Calculated properties

Formula & Space group & Theory & net spin moment [Bohr magnetons per atom] \\
\hline
cesium magnesium iodide CsMgI$_{3}$ & I4/mcm & rev-vdW-DF2 & 0.00 \\
yttrium nickel oxide YNiO$_{3}$ & R-3 & r2SCAN+U+rVV10 & 0.20 \\